DFT results

Crystal & Symmetry & System & Theory & Remark & Result \\
\hline
LaRu2SiAs & I4mm & +1% biaxial strain in the (001) plane, other dimensions held & HISS & - & density of electronic states g(E) within roughly 0.2 eV on either side of the Fermi level 0.308 states/eV per atom; E_strained − E_unstrained 4.548 meV/atom; mean in-plane stress σ_∥ (positive = tensile) 4.027 GPa \\
PdNiSn4 & P4/mmm & - & LDA & without LO-TO splitting & highest-frequency Γ mode without LO–TO splitting 178 cm-1 \\
orthorhombic CrMoV2 & Immm, no. 71 & - & SCAN+rVV10 & - & density of electronic states g(E) within roughly 0.4 eV on either side of the Fermi level 0.951 states/eV per atom \\
Mo6PtRh & Pm-3 & - & PET-OMAD-S (machine-learned potential) & without LO-TO splitting & highest-frequency Γ mode without LO–TO splitting 249 cm-1 \\
cubic InAuZr & F-43m, no. 216 & - & RPA@r²SCAN & - & formation energy per atom -0.5 eV atom⁻¹ \\
Sr2Zn2O2SeTe & P3m1 & - & GGA-PBEsol & doubtful & direction-averaged optical dielectric constant 5.861; lattice thermal conductivity at 300 K, averaged over x, y and z 3.762 W m-1 K-1; lattice thermal conductivity perpendicular to the c axis at 300 K 4.738 W m-1 K-1; κ_L along the c axis at 300 K 1.810 W m-1 K-1; κ_l,avg (300 K, no isotope scattering) 3.815 W m-1 K-1; orientationally averaged refractive index in the long-wavelength limit 2.421 \\
Zr3ZnPtNiAl3 & P-6 & - & GGA-PBEsol & - & elastic modulus C44 106.6 GPa; Poisson's ratio ν_H in the Hill approximation 0.288; polycrystalline longitudinal elastic wave velocity v_l 5.637 km s⁻¹; S-wave velocity of the polycrystalline material 3.077 km s⁻¹; Debye temperature Θ_D from the average sound velocity 399.9 K \\
tetragonal Al5IrTi & P4/mmm, no. 123 & - & LDA & - & mean atomic volume 16 Å³/atom \\
Ba2HFI2 & P-4m2 & +0.8% uniaxial strain along [110] & HSE06+BSE & - & refractive index n at 589 nm with electron-hole interaction 2.254 \\
tetragonal sodium bismuth fluoride & I4_1/amd, no. 141 & - & HSE06 & - & lowest optical-branch frequency at the BZ center (negative for an imaginary mode) -43.74 cm-1 \\
half-Heusler TiPtGe & F-43m & -1.5% biaxial strain in the (110) plane & N12-SX & - & theoretical E_g 1.7 eV \\
hexagonal Al3ZnCa3Ge2 & P-62m, no. 189 & - & PET-OMat-S (machine-learned potential) & - & incompressibility 54 GPa \\
tetragonal Ti3TaC2N2 & P4/mmm, no. 123 & - & GFN1-xTB (tight binding) & - & elastic modulus C44 136.9 GPa; Poisson's ratio ν_H in the Hill approximation 0.252; polycrystalline longitudinal elastic wave velocity v_l 7.417 km s⁻¹; S-wave velocity of the polycrystalline material 4.271 km s⁻¹; Debye temperature Θ_D from the average sound velocity 681.4 K \\
tetragonal Al2Ag2La & I4/mmm, no. 139 & +1.5% biaxial strain in the (110) plane & r²SCAN+SOC & - & mean atomic volume 22 Å³/atom \\
tetragonal CuAgAsO4 & I-4, no. 82 & - & PBEsol+DMFT & - & highest long-lived on-site d-electron moment in the paramagnetic (PM) phase 0.888 μB; largest unscreened (instantaneous) d-shell local moment 0.961 μB \\
CrB-type yttrium monosilicide & - & - & PET-MAD-S 1.6 (machine-learned potential) & - & lowest optical-branch frequency at the BZ center (negative for an imaginary mode) 143.2 cm-1 \\